Computed values

## wurtzite gallium nitride (P6₃mc, #186), iridium on the gallium site, charge 0, spin 1, about Cs symmetry, nucleus: Ga with 4 N at 1.94 to 1.96 Å, 3.22 Å from the atom with the most spin, mean of 2 alike
PBEsol on HSE06 geometries results
remark: the isotropic part lacks core polarization
isotropic hyperfine parameter a(⁶⁹Ga): 36.8 MHz
axial hyperfine coupling constant b of ⁶⁹Ga (with A∥ = a + 2b): 1.97 MHz